Computed values

Compound & System & Method & Remark & Bader charge of N (ground state) [e] & Bader charge of N (with the core hole, counting its charge) [e] & Adsorbate's gain of Bader electrons with the core hole (which overstates the charge transfer) \\
\hline
amorphous Si$_3$N$_4$ (NH$_2$: 4.3 nm⁻², NH: 4.3 nm⁻²) & N atom (in a molecule with no bond to the surface; bonded to 2 C and Si; one of 2 alike) of intact adsorbed SiMe2(NMe2)2, surface coverage 0.86 nm⁻² & r2SCAN on r2SCAN+rVV10 geometries & one small patch, and a learned potential made the glass; the surface is metastable, as it has a lower form & -1.56 & -1.34 & 0.05 \\